Computed values

We ran r2SCAN+rVV10 on Sc2Cu2Zn (space group Immm) (remark: doubtful: it includes the strain energy of another functional's geometry) and found that its formation enthalpy is -0.29 eV/atom.

When Zn3Se2Te (space group No. 156) is calculated with r2SCAN-L, the formation enthalpy is -0.68 eV/atom.

We ran rVV10 on BaBi2Se4 (space group No. 166) and found that its formation enthalpy is -0.83 eV/atom.

We ran r²SCAN on KRbMg2As2 (space group No. 99) and found that its formation enthalpy is -0.84 eV/atom.

We ran HSE06 on Ag3IrAu2 (space group No. 123) (remark: doubtful: it includes the strain energy of another functional's geometry) and found that its formation enthalpy is 0.21 eV/atom.

When TiIn3 (space group No. 139) is calculated with SCAN (remark: doubtful: it includes the strain energy of another functional's geometry), the formation enthalpy is -0.18 eV/atom.

We ran rMS-RPBEl on BaMoSbO6 (space group No. 149) and found that its formation enthalpy is -1.91 eV/atom.

When RuIr7 (space group No. 225) is calculated with GGA-PBEsol, the formation enthalpy is -0.02 eV/atom.

We ran GGA-PBEsol on Ge4SnTe5 (space group No. 166) and found that its formation enthalpy is -0.13 eV/atom.

We ran optB88-vdW on Pd5PtSn2 (space group No. 139) and found that its formation enthalpy is -0.48 eV/atom.

We ran r2SCAN-L on Cd3HgSTe3 (space group No. 6) and found that its formation enthalpy is -0.45 eV/atom.

We ran LAK on SnCGeSi5 (space group No. 25) (remark: doubtful: it includes the strain energy of another functional's geometry) and found that its formation enthalpy is 0.35 eV/atom.

We ran rMS-RPBEl on NbW (space group No. 227) and found that its formation enthalpy is -0.07 eV/atom.

When LaTa2Ir2 (space group No. 139) is calculated with TM, the formation enthalpy is -0.48 eV/atom.

When Sc2Cu2S2TeSe (space group No. 8) is calculated with GAM, the formation enthalpy is -0.75 eV/atom.

We ran optB88-vdW on MgHg2Zn3Te6 (space group No. 156) and found that its formation enthalpy is -0.38 eV/atom.